Computed values

Ti(C2H5)F3* → TiF3* + C2H5* reaction on aluminum-terminated γ-TiAl(110) by rev-vdW-DF2 -> Ti-C bond length in the transition state (breaking bond) 3.70 Å, magnitude of the imaginary frequency at the transition state in the rigid-slab approximation 87 cm⁻¹, net atomic Bader charges summed over the adsorbate in the transition state -2.27 e, ZPE correction to the forward barrier -0.08 eV
HfO2:Nd (Pca2₁, 12.5% cation-site substitution, 3.12% of O sites vacant for charge balance), 0 GPa, Hf28Nd4O62 quasirandom supercell, single configuration by DFT-HSE06 (remark: not checked against measurements; the polar phase is strongly distorted) -> a-axis lattice constant 5.249 Å, b lattice parameter 5.106 Å, unit-cell dimension along the c axis 5.156 Å
amorphous InGaZnO4 generated with a cooling rate of 270 K/ps, O atom (bonded to 2 In, 1 Ga and 1 Zn; 3.67 Å from the defect) at interstitial H (charge -1; as a hydroxyl; nearest metals Zn at 2.2 Å, Zn at 2.3 Å, In at 2.5 Å, In at 2.6 Å and In at 2.7 Å) by DFT-r2SCAN (remark: not checked against measurements; a learned potential made the glass; metals trap two of the electrons, and in HSE06 such forms are almost never as stable as charge +1; includes a lasting rearrangement of the glass; without the cell's charged background, about 0.2 eV higher per unit of positive charge; with the core hole its sign may differ) -> initial-state ΔBE(O 1s) vs. the O mean in the defect-free film 0.64 eV, change in the atom's initial-state O 1s binding energy on introducing the defect 0.01 eV
reaction Ni(CH2CHCH2)(Cp)* → Ni(CH2CHCH)(Cp)* + H* on Ni(111) by rev-vdW-DF2 (remark: this method missed its lab check; the barrier may be too low, as DFT didn't follow the whole path) -> forward activation barrier from the adsorbed reactant 0.55 eV, saddle-point energy with respect to the gaseous reactant -0.53 eV
amorphous SiO2 with 4.1 Si-CH3 per nm², F atom (in CHF2; bonded to C; one of 2 alike) of reacted CF2 (turned into CHF2 (with H from the slab, on C)), coverage 0.69 per nm² by HSE06 ΔSCF on r2SCAN+rVV10 geometries (remark: not checked against measurements; one small patch, and a learned potential made the glass; other products may be lower) -> F 1s binding energy shift relative to F bonded to C in gas-phase CF2 -3.59 eV
surface step N2H4* + O* → NH2NH* + OH* on an Ru(0001) slab carrying 9.8 preadsorbed O atoms per nm², simulation cell of 1.02 nm² in the surface plane by r2SCAN+rVV10//rev-vdW-DF2 (remark: the same calculation in rev-vdW-DF2 missed its lab check on clean surfaces' barriers; the layer rearranges into a higher form than its reference, and a lower one may exist) -> Ea relative to separately adsorbed reactants 0.71 eV, ETS − E(separately adsorbed products) 0.96 eV, ΔETS relative to the clean surface (gas-phase reference for both) 0.74 eV
gaseous CoH(CO), name: carbonylhydridocobalt by ωB97M-V//ωB97X-D3(BJ) (remark: not checked against measurements; a ground state's spin is unsure) -> adiabatic IE 8.13 eV
the reaction C2H4* → CH2CH* + H* on Si-terminated NbSi2(10-12) by optB88-vdW//rev-vdW-DF2 (remark: the same calculation in rev-vdW-DF2 missed its lab check) -> forward activation barrier from the adsorbed reactant 0.88 eV, saddle-point energy with respect to the gaseous reactant -0.22 eV
bare (001) surface of C54-TiSi2, C atom (bonded to H and 3 F) of intact adsorbed CHF3, surface coverage 0.64 nm⁻² by r2SCAN on r2SCAN+rVV10 geometries (remark: the thin slab distorts; the surface is metastable, as it has a lower form) -> Q_Bader of C (ground state) 1.79 e, final-state Bader charge of C, including the core-hole charge 0.76 e, core-hole-induced increase in the adsorbate's Bader electron count (overestimates CT) 0.65
reaction H2O* + I* → HI* + OH* on the Al/Rh-terminated RhAl(110) surface by harmonic transition-state theory on rev-vdW-DF2 (remark: this method missed its lab check on barriers) -> log10 of the forward rate constant in s⁻¹ at 200 °C, per site at unit coverages 0.0, log10 of the forward rate constant in s⁻¹ at 300 °C, per site at unit coverages 2.1, log10 of the forward rate constant in s⁻¹ at 400 °C, per site at unit coverages 3.6, base-10 logarithm of the per-site reverse rate constant in s⁻¹ at 300 °C and unit coverages 11.9
an N dangling bond (backed by three Ga) near the interface of SiO2 on the polar faces of Al0.25Ga0.75N, 1.1 Å into the Al0.25Ga0.75N from interface 2, the N face, (000-1), of Al0.25Ga0.75N against SiO2 by DFT-HSE06 (remark: one site in one model; this method missed its lab check) -> a_iso (14N, atom with the most spin, q = 0) 36.3 MHz
Mo(110) at a terrace loading of 3.6 Cl/nm², etch step *MoOCl2 + *Cl → MoOCl3(g) (the Mo is an adatom, and takes Cl from the terrace), lateral cell area of 1.12 nm² by rev-vdW-DF2//r2SCAN+rVV10 (remark: not checked against measurements; a structure isn't fully relaxed) -> ΔEr to the lowest-energy adsorbed product found 0.45 eV
a-In–Ga–Zn–O with cation ratio In:Ga:Zn = 4:2:3, Ga atom (with a share of the trapped electrons; neighbours O at 1.82, 1.84 and 1.90 Å; nearest metal In at 2.90 Å; 1.59 Å from the defect) at an O vacancy (charge 0; the missing O was bonded to 2 In and 1 Ga; nearest metals Ga at 1.6 Å, In at 1.8 Å, In at 1.9 Å, In at 3.1 Å and Ga at 3.3 Å) by HSE06 on r2SCAN geometries (remark: such values missed their lab check; a learned potential made the glass) -> ⁷¹Ga C_Q 15.9 MHz, asymmetry parameter of the nuclear quadrupole interaction 0.50
lone Mo atom on a substrate-free pristine 1H-TaS2 single layer, at the preferred binding site by rev-vdW-DF2 -> Hirshfeld-partitioned spin magnetization on Mo 0.00 μB, net spin moment 0 μB
a-In-Ga-Zn-O (In:Ga:Zn = 4:1:1) containing an H_i defect by HISS (remark: a learned potential made the glass; leaves out levels buried in the valence band) -> site-to-site standard deviation of the filled Kohn-Sham H level, q = -1 0.12 eV
periodic (110) heterostructure of rutile-structured TiO2 and HfO2, alternating 1 and 1 cation layers, stress-free, space group Pm, axes of the ideal rutile cell with a ≤ b by r2SCAN+rVV10 (remark: not checked against measurements) -> a-axis lattice constant 4.732 Å, b-axis lattice constant 4.732 Å, length of lattice vector c 3.107 Å, cell volume per formula unit 34.77 Å³, max. cell-angle deviation from 90° 1.3 °
splitting of Ir(CH2CHCH2)(CO)3* into Ir(CH2CHCH2)(CO)2* + CO* on the mixed aluminum/iridium-terminated IrAl(110) surface by rev-vdW-DF2 (remark: this method missed its lab check) -> forward activation barrier from the adsorbed reactant 0.51 eV, saddle-point energy with respect to the gaseous reactant -3.10 eV
the gas-phase dissociation AlCl2(hfac) → AlCl(hfac) + Cl, hfac: hexafluoroacetylacetonato by r2SCAN-D4//ωB97X-D3(BJ) (remark: not checked against measurements) -> 0 K bond dissociation energy 4.50 eV
gas-phase silylation reaction RhCl(PF3)2 + SiH2Cl2 → Rh(SiHCl2)(PF3)2 + HCl by PBE0-D3(BJ)//ωB97X-D3(BJ) (remark: not checked against measurements) -> H(TS) − ΣH(isolated starting reactants) at 298 K for step 2 of 2 on the singlet path -20.3 kJ/mol
clean InN(0001)-2×2 with In adatoms, neutral Ga atom on In's site, 1.30 nm² cell by r2SCAN+rVV10 (remark: its electronic state is in doubt) -> Bader charge of the Ga atom (in an adatom's place) -0.05 e, Bader charge of the Ga atom (in the top atomic layer (a threefold site)) 1.54 e, Bader charge of the Ga atom (in the third atomic layer) 1.66 e
rock-salt TiN, Ti-vacancy-assisted migration of Ti-site Sn, path: the lowest for long-range travel by DFT-r2SCAN (remark: a rival form or path lies close; not checked against measurements) -> ΔP_min, lowest principal value of the transition-state elastic dipole tensor less the orientational average of the ground-state one (P > 0 for expansion) 5.0 eV, intermediate principal component of the activation elastic dipole, saddle point minus orientation-averaged ground state (positive if it expands the crystal) 6.7 eV, highest principal value of the activation elastic dipole tensor (saddle point minus orientation-averaged ground state, positive for expansion) 26.6 eV
SiO2 on polar-face GaN, O atom (bonded to 1 H at 0.97 Å and 2 Si at 1.78 Å; 1.9 Å from the defect's centre; 2.8 Å into the amorphous SiO2 from the interface at the Ga face (0001) of GaN) at a Ga dangling bond (backed by three N) with added H (charge +2; 1.1 Å into the amorphous SiO2 from the interface at the Ga face (0001) of GaN) in a stack by r2SCAN ΔSCF on HSE06 geometries (remark: atoms' shifts narrowly missed their lab check; one small model of the interface; the passivant doesn't stay bonded at the defect; a bond of the stack has broken; the defect has rebonded away from its first site) -> O 1s chemical shift from the average binding energy in the bulk-like region of the amorphous SiO2 in the absence of the defect 3.92 eV
indium zinc oxide (amorphous, 5 In per 1 Zn), In atom (with a share of the trapped electrons; neighbours O at 2.05, 2.24, 2.27 and 2.31 Å; nearest metal In at 3.12 Å; 1.84 Å from the defect) at an O vacancy (charge 0; the missing O was bonded to 3 In and 1 Zn; nearest metals In at 1.8 Å, Zn at 2.4 Å, In at 2.6 Å, In at 2.7 Å and In at 3.0 Å) by DFT-r2SCAN (remark: a learned potential made the glass; it may ionize in a larger cell) -> change in s-orbital occupation in the atomic sphere relative to the same atom in the defect-free structure 0.14
adsorbate-free Sb-terminated Si(001) surface with 2×1 periodicity, reaction C (adatom) + Sb (top layer) → C (top layer) + Sb (adatom) (incorporation of an adatom), 2.36 nm² slab cell by HSE06-D3(BJ)//r2SCAN+rVV10 (remark: not checked against measurements; a structure isn't fully relaxed; includes a rearrangement of the surface) -> incorporation energy (negative if favourable) -2.06 eV